Task: estimate the r²SCAN result for CaYCu2 (P4/mmm).
Answer: width of hyperbolic range 0.00 eV and mean interband ε2 from 800 to 2500 nm 25

Task: estimate the r²SCAN result for BaAu₂Ga₅ (#71).
Answer: width of hyperbolic range 0.00 eV and mean interband ε2 from 800 to 2500 nm 47

Task: estimate the r²SCAN result for La2Ni2Ga3Sn (Cmmm).
Answer: width of hyperbolic range 0.00 eV and mean interband ε2 from 800 to 2500 nm 27

Q: What does r²SCAN give for Ba₂CuN₂ (#139)?
A: The width of hyperbolic range is 0.84 eV and the mean interband ε2 from 800 to 2500 nm is 5.1.

Q: What does r²SCAN give for Th₂CH₂ (#164)?
A: The width of hyperbolic range is 0.00 eV and the mean interband ε2 from 800 to 2500 nm is 20.

Task: estimate the r²SCAN result for SrPd₅Ge₃ (#63).
Answer: width of hyperbolic range 0.00 eV and mean interband ε2 from 800 to 2500 nm 41

Q: What does r²SCAN give for MgPd₆Pt₅ (#65)?
A: The width of hyperbolic range is 0.00 eV and the mean interband ε2 from 800 to 2500 nm is 66.

Q: What does r²SCAN give for Mg₂Ir₃Ge (#166)?
A: The width of hyperbolic range is 0.00 eV and the mean interband ε2 from 800 to 2500 nm is 46.

Task: estimate the r²SCAN result for Hf₂IrAu (#123).
Answer: width of hyperbolic range 0.00 eV and mean interband ε2 from 800 to 2500 nm 44

Q: What does r²SCAN give for V5W2Mo4 (C2/m)?
A: The width of hyperbolic range is 0.00 eV and the mean interband ε2 from 800 to 2500 nm is 43.

Q: What does r²SCAN give for La₂Au₃Sn (#25)?
A: The width of hyperbolic range is 0.00 eV and the mean interband ε2 from 800 to 2500 nm is 32.

Task: estimate the r²SCAN result for Ca₃Au₂Ga₇ (#166).
Answer: width of hyperbolic range 0.00 eV and mean interband ε2 from 800 to 2500 nm 46

Task: estimate the r²SCAN result for Y₂Pd₃ (#71).
Answer: width of hyperbolic range 0.00 eV and mean interband ε2 from 800 to 2500 nm 26

Task: estimate the r²SCAN result for TiCo3B2 (P6/mmm).
Answer: width of hyperbolic range 0.00 eV and mean interband ε2 from 800 to 2500 nm 38

Task: estimate the r²SCAN result for La₂CoAgIn (#123).
Answer: width of hyperbolic range 0.00 eV and mean interband ε2 from 800 to 2500 nm 40

Q: What does r²SCAN give for Rh7Pt2 (P-31m)?
A: The width of hyperbolic range is 0.00 eV and the mean interband ε2 from 800 to 2500 nm is 66.